amorphous InGaZnO4 of low density (4.75 g/cm³), O atom (bonded to 1 Ga and 2 Zn at 1.83 to 2.04 Å), defect-free, quenched sample 7 by HSE06 on r²SCAN geometries (remark: such values missed their lab check; a learned potential made the glass) => C_Q (e²qQ/h) of ¹⁷O 4.66 MHz